DFT results

crystal  symmetry  system  method  result
Al4GaN2P3  I-4m2, No. 119  (001)-plane biaxial strain: -0.8%  PET-OMat-S (machine-learned potential)  energy difference ΔE with respect to the unstrained lattice 0.896 meV per atom; average in-plane stress (σ_xx + σ_yy)/2 (tensile > 0) -1.147 GPa
InVPF6  P3, No. 143  -  N12-SX  calculated E_gap 2.91 eV